Calculations on P21/c Hf0.5Zr0.5O2 with 6.25% of the cations replaced by Ti (clamped to the polar phase's (001) plane at -3% biaxial strain, in its own lowest orientation, one quasi-random Hf15Zr15Ti2O64 cell) with r²SCAN+rVV10 yield an average transverse effective charge Z*_T of Ti of 5.20 e, an average transverse effective charge Z*_T of Hf of 5.23 e, an average transverse effective charge Z*_T of Zr of 5.30 e and an average transverse effective charge Z*_T of O of -2.63 e.